{"formula": "Ni3N", "sg": "P6322", "case": "(11-20) surface, 11.4 Å film", "xc": "HSE", "WF [eV]": 4.6}
{"formula": "SnTi2", "sg": "I4/mmm", "case": "(001)-oriented surface, 13.5-Å-thick slab", "xc": "DFT-LDA", "WF [eV]": 3.8}
{"formula": "Ir2Si", "sg": "Pnma", "case": "(010)-oriented surface, 6.0-Å-thick slab", "xc": "GGA-PBEsol", "WF [eV]": 5.2}
{"formula": "HgPd", "sg": "P213", "case": "(001)-oriented surface, 13.0-Å-thick slab", "xc": "HSE", "WF [eV]": 4.4}
{"formula": "Au6Ba2Ge3", "sg": "P-62m", "case": "(10-10)-oriented surface, 20.5-Å-thick slab", "xc": "r²SCAN", "WF [eV]": 3.1}
{"formula": "MoW2Nb", "case": "film with its surfaces parallel to the (010) planes, ~9 Å thick, indexed on the ordered crystal's axes", "xc": "rev-vdW-DF2", "WF [eV]": 4.9}
{"formula": "MoNbHf2C4", "sg": "R3m", "case": "(11-20)-oriented surface, 6.4-Å-thick slab", "xc": "r²SCAN", "WF [eV]": 3.6}
{"formula": "Al5PtRh4", "sg": "P4/mmm", "case": "(110)-oriented surface, 6.2-Å-thick slab", "xc": "HISS", "WF [eV]": 4.8}
{"formula": "Nb2HfCN2", "sg": "I4mm", "case": "(110)-oriented surface, 8.9-Å-thick slab", "xc": "r2SCAN+SOC", "WF [eV]": 2.9}
{"formula": "Ir5Mo4Mg", "sg": "P4/mmm", "case": "(101)-oriented surface, 11.0-Å-thick slab", "xc": "GGA-PBEsol", "WF [eV]": 4.4}
{"formula": "MgAg2Cu", "sg": "Fm-3m", "case": "(110) surface, 6.7 Å film", "xc": "HSE", "remark": "doubtful: the k-mesh, or the interpolation on it, may be too coarse", "WF [eV]": 4.1}
{"formula": "MgRuCoGe", "sg": "F-43m", "case": "(110) surface, 18.8 Å film", "xc": "GGA-PBEsol", "WF [eV]": 4.3}